We ran r2SCAN on Li<sub>4</sub>RhAu<sub>6</sub>Si<sub>6</sub> (lithium rhodium gold silicide) in #229 and found that its net spin moment is 0.00 μB/atom.